Simulation summary

| Crystal | Symmetry | System | Functional | Remark | Result |
|---|---|---|---|---|---|
| tetragonal lithium cadmium indium telluride (LiCd2InTe4) | I-42m | - | DFT (r2SCAN) | - | lattice parameter a 6.556 Å; c 12.79 Å |
| Hg2ZnS3 | Cmc21 | (100) surface, 12.1 Å film | hybrid DFT (HSE06) | - | E_surf 0.19 J/m² |
| Mg4Pd3 | R-3 | neutral Mg vacancy (next to 7 Mg and 7 Pd), 28-atom cell, Mg-rich | SOGGA | doubtful: a label or description may not fit the structure that was computed | E_form 0.24 eV |
| tetragonal intermetallic HfTiIr4Zn2 | P4/mmm | neutral Hf monovacancy, 32-site supercell | vdW-DF-cx | - | mean density of states in a window of roughly ±0.4 eV centred on E_F 0.333 states/eV per atom |
| rhombohedral zirconium aluminum carbide (Zr2AlC) | R-3m | (11-20) slab, thickness t = 4.9 Å | DFT (r2SCAN) | - | calculated bandgap energy 0.00 eV |
| Ba2Pt3Zn6 | P-62m | (10-10) surface, 20.3 Å film | r2SCAN+SOC | - | mean density of states in a window of roughly ±0.2 eV centred on E_F 0.412 states/eV per atom |
| (110) orthorhombic Ag2GeHgSe2Te2 surface | Fmm2 | thickness t = 15.3 Å | hybrid DFT (HSE06) | - | electron affinity χ 4.29 eV |
| (100) orthorhombic AsCrTe surface | Pca21 | thickness t = 6.3 Å | DFT (PBEsol) | - | net magnetic moment μ 1.00 Bohr magnetons per atom |